First-principles data

With r2SCAN+rVV10, we obtain for Sn₂CuSb₃ (Cc, monoclinic) a density of 5.90 g/cm³, an energy above competing phases of 39 meV/atom, a cohesive energy of 3.21 eV/atom and a states at Fermi level of 0.05 per eV per atom. With RPBE, we obtain for ZrHfN (101̄1) (P3m1, trigonal) (remark: on the ZrN side of (10−11)) a barrier to splitting gaseous N2 in RPBE of 0.00 eV. Calculations on Ti₅ZnN₆ (C2/m, monoclinic) with r2SCAN+rVV10 yield an elongation of the equilibrium shape of 1.01, a flatness of the equilibrium shape of 1.003, a mean surface energy of the equilibrium shape of 1.65 J/m², a formation energy of a 5 nm particle of -1.546 eV per atom and a sphericity of the equilibrium shape of 0.82. With r²SCAN, we obtain for Pt₂PbO₄ (P1̄, triclinic) a net magnetic moment of 0.0 μB/atom. Calculations on the (116) surface of LiSc4Pt3 (I4/mmm) with r²SCAN yield a work function of 3.4 eV. Calculations on Sr₂SiTe₂Se₂ (P2₁/m, monoclinic) with r²SCAN yield a density of 4.72 g/cm³, an energy above competing phases of 2 meV/atom and a cohesive energy of 3.96 eV/atom. Calculations on Zr₄AlCa₄Ge₇O₂₈ (P1, triclinic) with r²SCAN yield a shear modulus of 47 GPa and a Young's modulus of 126 GPa. With RPBE, we obtain for Sn₂La₅Te₂ (100) (Cmce, orthorhombic) an adsorption energy of H by RPBE of -0.75 eV, an adsorption energy of OH by RPBE of -2.12 eV and an adsorption energy of H less that of OH by RPBE of 1.37 eV. Calculations on InAgTeSe (I2₁2₁2₁, orthorhombic) with r2SCAN+rVV10 yield a formation energy of -0.4 eV/atom. With r²SCAN, we obtain for ordered CdTe₀.₂₅S₀.₇₅ (I4̄2m, tetragonal) a density of 5.08 g/cm³, an energy above competing phases of 25 meV/atom and a cohesive energy of 2.64 eV/atom. With r²SCAN, we obtain for CoFe₂B₂ (Cmmm, orthorhombic) a net magnetic moment of 1.3 μB/atom. With r²SCAN, we obtain for LaRhO3 (Pnma) a formation energy of -2.4 eV/atom.